compound & symmetry & functional & result \\
\hline
TiN (100) (Fm$\bar{3}$m) on top of Hf$_{2}$S (0001) (P6$_{3}$/mmc) & - & r²SCAN+rVV10 & work of separation 3.12 J/m²; shortest distance across 2.22 Å; contact potential -1.69 eV \\
Co$_{3}$CuSi$_{8}$ & Pm$\bar{3}$m, #221 & r²SCAN & energy of formation -0.30 eV per atom \\
MgZr$_{3}$N (110) & Pm$\bar{3}$m, #221 & r²SCAN+rVV10 & surface energy 2.26 J/m² \\
InAs (110) (F$\bar{4}$3m) on top of Te (10$\bar{1}$0) (P3$_{1}$21), fit 2 & - & r²SCAN+rVV10 & work of separation 0.258 J/m²; shortest distance across 2.79 Å; interface dipole -0.157 eV \\